Calculated properties

a-SiO₂ with 4.1 F atoms/nm², etch step (*O)2SiF2 + HF(g) → (*O)SiF3 + *OH (HF breaking the Si-O back bond), Si site, starting coordination 2 F (1.56, 1.58 Å) + 2 O (1.60, 1.61 Å), rupture of the 1.61 Å bond, lateral cell area 1.45 nm² by r2SCAN+rVV10 (remark: one patch of a glass that a learned potential made; one site of one small amorphous model; the surface is metastable, as it has a lower form) -> ZPE correction to the activation energy from the adsorbed state -0.06 eV, zero-point energy correction to the TS energy with respect to the isolated reactants 0.01 eV, zero-point energy correction to the adsorption energy prior to reaction 0.07 eV, ZPE correction to the reaction energy (separated reactants → product) 0.09 eV
clean (110) surface of molybdenum, reaction MoOCl4 → MoCl4* + O* at a full inhibitor layer of acetylacetone (enol) (bound by Hacac → C5H7O2* + ½ H2; 3.3 per nm²), 10 Pa gas pressure, 1.54 nm² cell by transition-state theory on rev-vdW-DF2//r2SCAN+rVV10 (remark: not checked against measurements; each molecule is taken to wait as the bound ion; from a constrained structure, not a true saddle; other bonds change too; the adsorbed precursor is ionized, so this holds only at about one per cell; the inhibitors move aside, over an unknown barrier; the product can fall back, so it assumes a further step that takes 1 s; with estimated vibrations) -> lg(r_net / s⁻¹) per site, competing pathways excluded, T = 250 °C -9.8, lg(r_net / s⁻¹) per site, competing pathways excluded, T = 400 °C -8.8, lg(r_net / s⁻¹) per site, competing pathways excluded, T = 550 °C -9.6